DFT results

Calculations on the reaction [C8H17O3P]H* + MoO2Cl2 → [C8H17O3P]MoO2Cl* + HCl at a full inhibitor layer of octylphosphonic acid (bound by OctPO3H2 + OH* → PC8H18O3* + H2O; 4.1 per nm²) on amorphous SiO$_{2}$ with 4.1 OH/nm² (1.45 nm² of surface per supercell) with r2SCAN+rVV10 (remark: not checked against measurements; a chelated product may be lower; one patch of a glass that a learned potential made; the slab has a lower form) yield a reaction energy (from the separated reactants to the adsorbed products) of 0.12 eV.